Simulation summary

revPBE run on Rh3Cu3In2 in R-3m (remark: doubtful: it includes the strain energy of another functional's geometry) finished: formation energy from the elements = -0.01 eV atom⁻¹
GGA-PBEsol run on AuIn in Fm-3m finished: formation energy from the elements = -0.16 eV atom⁻¹; vs experiment: AuIn (phase not stated): formation enthalpy -10.8 kcal/mol (298.15 K)
PET-MAD-S 1.6 (machine-learned potential) run on Mg2La in Cmcm finished: formation energy from the elements = -0.04 eV atom⁻¹
GGA-PBEsol run on SnSb2O6 in R3, R3 chemical order, 45% hetero-pairs finished: formation energy from the elements = -1.28 eV atom⁻¹
PW91 run on Ge3Sb4 in P31c (remark: doubtful: it includes the strain energy of another functional's geometry) finished: formation energy from the elements = 0.21 eV atom⁻¹
PBE+D3(BJ) run on TiReS2Se2 in Pm finished: formation energy from the elements = -0.72 eV atom⁻¹
PET-MAD-S 1.6 (machine-learned potential) run on ScRuB in P-62m finished: formation energy from the elements = -0.65 eV atom⁻¹
DFT-LDA run on InAlGa2O6 in R3 finished: formation energy from the elements = -2.33 eV atom⁻¹
optB88-vdW run on WMoSSe3 in Cm (remark: doubtful: it includes the strain energy of another functional's geometry) finished: formation energy from the elements = -0.68 eV atom⁻¹
BLYP run on Mg2SSe in P3m1 finished: formation energy from the elements = -1.57 eV atom⁻¹
GGA-PBE run on TiSi3C4 in P3m1 (remark: doubtful: it includes the strain energy of another functional's geometry) finished: formation energy from the elements = -0.19 eV atom⁻¹
GGA-PBEsol run on Cd5HgS6 in P3m1 finished: formation energy from the elements = -0.57 eV atom⁻¹
PET-OMat-S (machine-learned potential) run on Cd3SSe2 in Immm finished: formation energy from the elements = -0.49 eV atom⁻¹
optB88-vdW run on SnGe4C in C2 finished: formation energy from the elements = 0.49 eV atom⁻¹
PET-MAD-S 1.6+D3(BJ) (machine-learned potential) run on InB5N5P in Cm finished: formation energy from the elements = -0.95 eV atom⁻¹
optB88-vdW run on MnCoNi2 in F-43m (remark: doubtful: it includes the strain energy of another functional's geometry) finished: formation energy from the elements = 0.08 eV atom⁻¹
GGA-PBE run on TmFeBi3 in Pbcm finished: formation energy from the elements = -0.16 eV atom⁻¹
revPBE run on Zr3CN2 in Immm (remark: doubtful: it includes the strain energy of another functional's geometry) finished: formation energy from the elements = -1.57 eV atom⁻¹
RPBE run on Pb3ZrHf2O9 in P-3m1 (remark: doubtful: it includes the strain energy of another functional's geometry) finished: formation energy from the elements = -2.30 eV atom⁻¹
r2SCAN+D3(BJ) run on W4S3Se5 in Cm, Cm chemical order, 55% hetero-pairs finished: formation energy from the elements = -0.75 eV atom⁻¹
GGA-PBEsol run on TaTiC in P-3m1 finished: formation energy from the elements = -0.61 eV atom⁻¹
WC run on TiSiC2 in P3m1 (remark: doubtful: it includes the strain energy of another functional's geometry) finished: formation energy from the elements = -0.11 eV atom⁻¹
GGA-PBE run on InAlO3 in Cc finished: formation energy from the elements = -2.18 eV atom⁻¹
PBE+U run on PbNi3Mn4O12 in R-3 finished: formation energy from the elements = -1.53 eV atom⁻¹
GGA-PBE run on Cd2SeTe in P3m1 finished: formation energy from the elements = -0.49 eV atom⁻¹
MACE-MPA-0 (machine-learned potential) run on Cr3Ge in Cmmm finished: formation energy from the elements = 0.18 eV atom⁻¹
GGA-PBEsol run on Zn4GaAl7 in R3m finished: formation energy from the elements = 0.05 eV atom⁻¹
rev-vdW-DF2 run on AlP in P-6m2 finished: formation energy from the elements = -0.19 eV atom⁻¹; vs experiment: AlP (F-43m): formation enthalpy -39.8 kcal/mol (298 K)
r2SCAN+SOC run on PbGe7 in Pmm2 (remark: doubtful: it includes the strain energy of another functional's geometry) finished: formation energy from the elements = 0.11 eV atom⁻¹
GGA-PBEsol run on In2Ga2PAs3 in Pm finished: formation energy from the elements = -0.24 eV atom⁻¹
GGA-PBE run on ScAlN2 in P3m1 finished: formation energy from the elements = -1.44 eV atom⁻¹
PET-OMat-S (machine-learned potential) run on SiSn in P6_3/mmc finished: formation energy from the elements = 0.39 eV atom⁻¹